| Crystal | Symmetry | System | Functional | Calculated band gap Eg [eV] |
|---|---|---|---|---|
| Ge2N8Si3Sn | #6 | - | HSE06@PBE | 4.04 |
| hexagonal BaSe3V | #194 | +1% biaxial strain in the (0001) plane | PBE | 0.00 |